Computed values

A C dopant on a Zn site in ordered ZnSe0.25S0.75 [#215] (alloy with an ordered atomic arrangement) was studied in hybrid DFT (HSE06), where its d_min(C–S), q = -2 equals 1.64 Å and its C off-site displacement, q = -2 equals 2.73 Å.